Crystal	Method	Remark	Work of separation [J/m²]
bilayer Td-MoTe2	r2SCAN+rVV10	this method failed a lab check: work of separation	0.33